Calculated properties

| Crystal | Space group | Case | Theory | Remark | Result | measured |
|---|---|---|---|---|---|---|
| Sc5MgCu4 | P4/m | (111) slab | r2SCAN | - | work function 3.62 eV | - |
| Mg15SnTe16 | I-43m | - | r2SCAN | - | magnetic moment per atom 0.00 μB/atom | - |
| La2NiHfO6 | P21/c | - | r²SCAN+U | - | bulk modulus 162 GPa | - |
| rutile hafnium dioxide | - | (100) slab | r2SCAN | on (100), nearest to Hf and O | H2 dissociation barrier starting from the gas-phase molecule at the r2SCAN level 0.62 eV; ΔE‡_diss(H2*, r²SCAN) 0.83 eV; r²SCAN transition state energy for dissociative chemisorption of H2 0.62 eV; r2SCAN final-state (FS) energy of H2 split into neighbouring adsorbates 0.31 eV | - |
| MgSiP2 | Pna21 | - | HSE06 | - | computed direct band gap 2.65 eV | MgSiP2 (chalcopyrite, I-42d): band gap 2.03 eV (298 K, pseudodirect, E perpendicular to c, photoconductivity) |
| YZrGe2 | Pmn2_1 | - | r2SCAN | - | magnetic moment per atom 0.00 μB/atom | - |
| CsHf5Zr4N10 | R-3m | - | r2SCAN | - | G 131 GPa; Young's modulus 325 GPa | - |
| Zr3Au2C2 | R-3m | - | r2SCAN | - | ΔHf -0.82 eV per atom | - |
| Cd5Zn(OH)S5Cl | P21/m | - | HSE06+D3 | - | computed VBM–CBM gap 2.52 eV | - |
| Fe2Cr3O12 | R-3 | - | r²SCAN+U+rVV10 | - | G 22 GPa; Young's modulus 53 GPa | - |
| Ca(BF4)2 (calcium tetrafluoroborate) | P4/nnc | - | HSE06 | - | computed direct band gap 10.52 eV | - |
| ScFe | Pm-3m | - | r2SCAN | - | density 4.92 g/cc; decomposition energy (negative if stable) 237 meV per atom; cohesive energy 4.23 eV per atom; total DOS at the Fermi energy 1.45 per eV per atom | - |